Calculated properties

| Compound | Theory | Remark | Result |
|---|---|---|---|
| Rh(111)/ML SnS2 contact | r²SCAN+rVV10 with HSE06 band edges | the sheet didn't stay whole; this method failed a lab check: a barrier's change between two contacts, against spectra | Ec − EF at the interface 0.432 eV; EF − Ev at the interface 2.03 eV |
| PtCoO2(0001) [R-3m] deposited on CuInSe2(110) [I-42d] | r²SCAN+rVV10 with HSE06 band edges | this method failed a lab check: a barrier's change between two metals on one substrate | Ec − EF at the interface -0.186 eV; EF − Ev at the interface 0.928 eV |
| Al(111) [Fm-3m] deposited on AgGaTe2(101) [I-42d] | r²SCAN+rVV10 with HSE06 band edges | this method failed a lab check: a barrier's change between two metals on one substrate | Ec − EF at the interface 0.452 eV; EF − Ev at the interface 0.607 eV |
| BaF2(110) (fluorite structure)–W(110) interface | r²SCAN+rVV10 with HSE06 band edges | - | Ec − EF at the interface 2.65 eV |